Computed values

The band of the bend of OH bonded to Ru and Si (mixed with the rock of CH3 bonded to C; one mode per cell) at the reacting site after the step O-H* + Ru(EtCp)(dmpd) → O-Ru(dmpd)* + EtCpH (dmpd = 2,4-dimethylpentadienyl) on α-cristobalite SiO$_{2}$(101) slab bearing 4.9 single silanols (≡Si-OH) per square nanometer of surface (cell area 1.6 nm²) was studied in PBEsol (remark: not checked against measurements; the product may have lower forms; rough, from few k-points), where its absolute IR intensity A per cell (E ∥ surface, both directions summed) equals 120 km/mol.